ordered CaCuSb0.5As0.5 in P-6m2 / PET-OMAD-S (machine-learned potential) / C44: 32.63 GPa / Poisson's ratio (Voigt–Reuss–Hill average): 0.233 / polycrystalline longitudinal elastic wave velocity v_l: 4.583 km s⁻¹ / isotropic aggregate V_S: 2.704 km s⁻¹ / elastic Debye temperature θ_D: 323.4 K